Calculated properties

| Compound | Symmetry | Theory | Rigidity modulus [GPa] | E-modulus [GPa] | Poisson's coefficient ν | Mass per unit volume [g/cm³] | B [GPa] | AU | measured |
|---|---|---|---|---|---|---|---|---|---|
| TiNb₂S₆ | #12 | r2SCAN+rVV10 | 33.3 | 80.8 | 0.21 | 4.06 | 37.5 | 3.8 | - |
| Sc₃Rh₄Ge | #123 | r²SCAN | 49.5 | 135 | 0.36 | 8.20 | 166 | 0.71 | - |
| Ca2Pt2Au | C2/c | r²SCAN | 30.0 | 80.5 | 0.34 | 10.4 | 84.2 | 0.41 | - |
| NaYS₂ | #166 | r²SCAN | 33.3 | 81.5 | 0.22 | 3.22 | 47.8 | 0.39 | - |
| C₈H₂O₄Cl₄ | #14 | r2SCAN+rVV10 | 9.1 | 22.3 | 0.22 | 2.08 | 11.9 | 4.1 | - |
| AuZnIn₂ | #38 | r²SCAN | 22.3 | 60.3 | 0.35 | 9.83 | 64.1 | 0.84 | - |
| Ba₂SrSi₆ | #191 | r²SCAN | 15.4 | 42.2 | 0.37 | 4.01 | 54.6 | 14 | - |
| In₂AlCrO₆ | #146 | r2SCAN+U | 101 | 258 | 0.28 | 6.34 | 189 | 0.21 | - |
| NiScGaO4 | Imma | r2SCAN+U | 84.5 | 221 | 0.31 | 5.20 | 194 | 0.17 | - |
| La2Ti2O7 | P21 | r²SCAN | 69.2 | 179 | 0.29 | 5.76 | 137 | 0.92 | density 5.6 g/cm³ |
| TiTa₂Ir | #40 | r²SCAN | 109 | 284 | 0.30 | 15.2 | 234 | 0.40 | - |
| MgIrAsO₆ | #163 | r²SCAN | 76.9 | 196 | 0.28 | 6.79 | 132 | 0.53 | - |
| ZnIrF₆ | #163 | r²SCAN | 15.0 | 40.9 | 0.36 | 6.29 | 47.1 | 2.3 | - |
| SrPt₂P | #180 | r²SCAN | 30.8 | 85.4 | 0.38 | 10.6 | 123 | 0.02 | - |
| C₁₄H₁₀O₄N₂ | #2 | r2SCAN+rVV10 | 13.7 | 35.2 | 0.29 | 1.62 | 14.5 | 26 | - |
| Co₂GaGe₂ | #164 | r²SCAN | 65.0 | 171 | 0.31 | 8.23 | 150 | 0.41 | - |